r²SCAN predicts that a gallium dangling bond back-bonded to three As atoms with an H atom added, near the interface of Al2O3 on In0.5Ga0.5As(110) (1.1 Å into the In0.5Ga0.5As from interface 1, the upper (110) face of In0.5Ga0.5As against Al2O3) (remark: one site in one model; shallow levels aren't counted; a lower structure may be missing) has a stable charge state for E_F from E_V to E_C in In0.5Ga0.5As of 0.00 e.